Computed values

With r2SCAN meta-GGA, we obtain for RhSr₂C₂ (P3̄m1, #164) a reflectance (450 nm) of 36 %, a reflectance (550 nm) of 46 %, a reflectance (633 nm) of 33 % and a reflectance (650 nm) of 32 %.

Calculations on TaTiB₄ (P6/mmm, #191) with r2SCAN meta-GGA yield a reflectance (450 nm) of 46 %, a reflectance (550 nm) of 52 %, a reflectance (633 nm) of 59 % and a reflectance (650 nm) of 59 %.

Calculations on Cr₂GaO₆ (P4₂/mnm, #136) with r2SCAN+U yield a reflectance (450 nm) of 15 %, a reflectance (550 nm) of 8 %, a reflectance (633 nm) of 17 % and a reflectance (650 nm) of 21 %.

Calculations on MoTa (P2₁/m, #11) with r2SCAN meta-GGA yield a reflectance (450 nm) of 55 %, a reflectance (550 nm) of 56 %, a reflectance (633 nm) of 58 % and a reflectance (650 nm) of 59 %.

With r2SCAN+rVV10, we obtain for Cm₂SiAt₂ (P3̄m1, #164) a reflectance (450 nm) of 23 %, a reflectance (550 nm) of 25 %, a reflectance (633 nm) of 23 % and a reflectance (650 nm) of 23 %.

Calculations on In₃ZrY₂ (P4/mmm, #123) with r2SCAN meta-GGA yield a reflectance (450 nm) of 48 %, a reflectance (550 nm) of 50 %, a reflectance (633 nm) of 50 % and a reflectance (650 nm) of 50 %.

With r2SCAN meta-GGA, we obtain for VWB2 (Pmc21) a reflectance (450 nm) of 47 %, a reflectance (550 nm) of 52 %, a reflectance (633 nm) of 56 % and a reflectance (650 nm) of 56 %.

With r2SCAN meta-GGA, we obtain for linzhiite (FeSi₂) a reflectance (450 nm) of 43 %, a reflectance (550 nm) of 45 %, a reflectance (633 nm) of 44 % and a reflectance (650 nm) of 44 %.

With r2SCAN meta-GGA, we obtain for PdCaSr (Pnma, #62) a reflectance (450 nm) of 36 %, a reflectance (550 nm) of 49 %, a reflectance (633 nm) of 60 % and a reflectance (650 nm) of 61 %.

With r2SCAN meta-GGA, we obtain for InMnSc₂C (P4/mmm, #123) a reflectance (450 nm) of 44 %, a reflectance (550 nm) of 47 %, a reflectance (633 nm) of 49 % and a reflectance (650 nm) of 49 %.

Calculations on L12 PtFe₃ (Pm3̄m, #221) with r2SCAN meta-GGA yield a reflectance (450 nm) of 54 %, a reflectance (550 nm) of 56 %, a reflectance (633 nm) of 60 % and a reflectance (650 nm) of 60 %.

Calculations on FeW₂ (I4/mcm, #140) with r2SCAN meta-GGA yield a reflectance (450 nm) of 54 %, a reflectance (550 nm) of 58 %, a reflectance (633 nm) of 59 % and a reflectance (650 nm) of 59 %.